Q: What does r2SCAN give for Ti-substituted ZrO2 with the tetragonal P42/nmc structure and an Ti cation fraction of 6.25% (on a (001) polar-phase template at -3% epitaxial strain, in its own energetically favored orientation, one Zr30Ti2O64 quasirandom configuration) (remark: the same calculation in r2SCAN+rVV10 missed its lab check)?
A: The average clamped static dielectric constant is 41.9, the out-of-plane static permittivity at constant strain, with the four-fold axis perpendicular to the film is 18.2, the smallest eigenvalue of the static ε_r tensor at zero strain change is 18.1, the middle eigenvalue of the static dielectric tensor at fixed strain is 49.6 and the largest principal static dielectric constant at fixed strain is 57.9.

Q: What does r2SCAN-D4//ωB97X-D3(BJ) give for the electron-attachment-induced fragmentation of vapor-phase Si3Cl8 into SiCl3SiClSiCl3⁻ and neutral Cl (parent molecule: octachlorotrisilane) (remark: not checked against measurements)?
A: The thermochemical threshold at 0 K is 1.07 eV.

Task: estimate the LAK on r2SCAN geometries result for a Ga atom (bonded to 5 O; 3.75 Å from the defect) at an O vacancy (charge +2; the missing O was bonded to 3 In and 1 Zn; nearest metals In at 2.4 Å, In at 2.5 Å, Zn at 2.7 Å, In at 2.9 Å and Zn at 3.1 Å) in amorphous indium gallium zinc oxide with an atomic ratio of In:Ga:Zn = 5:1:6 (remark: such values missed their lab check; a learned potential made the glass).
Answer: ⁷¹Ga quadrupole coupling constant (C_Q) -5.9 MHz

Task: estimate the PBEsol result for Ti at the fcc Al Σ5 (310)[001] symmetric tilt GB (areal solute density 1/1.01 nm⁻²) (remark: only its sign in r2SCAN was checked against measurements; may depend on the cell's size).
Answer: solute-induced change in the work of separation per solute atom in the Rice-Wang model, lowest-energy site on either fracture surface (negative = embrittling) -0.04 eV